First-principles data

According to HSE06 ΔSCF on r2SCAN geometries, a Ga atom (neighbours O at 1.84, 1.86 and 1.96 Å; H at 1.57 Å; nearest metal In at 2.76 Å; 1.57 Å from the defect) at interstitial H (charge -1; as H on metal; nearest metals Ga at 1.6 Å, Ga at 2.5 Å, In at 2.7 Å, Ga at 3.2 Å and Ga at 3.8 Å) in InGaZnO$_{4}$ (amorphous, low density, 5.24 g/cm³) (remark: not checked against measurements; a learned potential made the glass; usually not the lowest form at this charge; without the cell's charged background, about 0.2 eV higher per unit of positive charge) has a Ga 2p core-level binding energy shift relative to the Ga average in the defect-free film of -0.14 eV.